r²SCAN+U predicts that PaCoBaO₅ (space group C2/c) has an avg. Bader vol. (Ba) of 25.0 Å^3, an avg. Bader vol. (Co) of 10.5 Å^3, an avg. Bader vol. (Pa) of 15.8 Å^3 and an avg. Bader vol. (O) of 16.3 Å^3.
r²SCAN predicts that Pt₂Mg₂Ca (space group I4/mmm) has a formation energy from the elements of -0.84 eV atom⁻¹.
r²SCAN predicts that V2RhPd2 (space group I4/mmm) has a volume scaling exponent of the magnetic moment of 4.76 and a bulk modulus (K) of 192 GPa.
r²SCAN+rVV10 predicts that HgCd3Te4 (space group P-4m2) has a me* (DOS) of 0.066 m_0, an effective density of states in the conduction band at 300 K of 4.2e+17 cm⁻³, a CB1–CB2 separation of 1.77 eV, an effective mass of a hole (m*h) of 0.56 m_0, a hole DOS mass mdh of 1.4 m_0 and a 300 K effective density of valence-band states NV of 4.4e+19 cm⁻³.
r²SCAN predicts that RhLaSi₂ (space group Pnma) has an avg. Bader charge (La) of 1.49 e, an avg. Bader charge (Rh) of -1.03 e and an avg. Bader charge (Si) of -0.23 e.
r²SCAN predicts that Sn₄AuNi₃Y₂ (space group P-4m2) has an unscreened intraband plasma energy of 4.84 eV, a minimum unscreened ħω_p over polarizations of 4.50 eV, an energy of the lowest plasmon mode of 14.41 eV, a total solar absorptance of an opaque surface of 44 %, a luminous transmittance T_lum for a 10 nm thin film of 31 % and a hyperbolic spectral bandwidth Δ(ħω) of 0.00 eV.
r²SCAN+rVV10 gives C₆H₆O₅S (space group P2₁/c) a principal component of the electric field gradient at the sulfur site of -18.6 ×10²¹ V/m², a S-site field-gradient asymmetry parameter of 0.33, a modulus of the sulfur nuclear quadrupole coupling e²Qq/h of 31.1 MHz and a max. NQR freq. (S) of 15.9 MHz.
r²SCAN predicts that Hf4IrPd (space group P4/mcc) has a Fermi-level density of states of 0.95 per eV per atom.
r²SCAN predicts that Sn₃Ti₅As (space group P6₃/mcm) has a formation energy from the elements of -0.59 eV atom⁻¹.
r²SCAN predicts that SrRu2SiP (space group I4mm) has a K0 of 85 GPa.
r²SCAN predicts that Ir₃ScGe₇ (space group R-3c) has a CIELAB lightness of 77, a CIELAB red-green coordinate a* of 2, a color parameter b* of 1 and a C*ab of 2.
HSE predicts that Li₂VO₆P (space group Pna2₁) has a theoretical bandgap energy of 4.88 eV.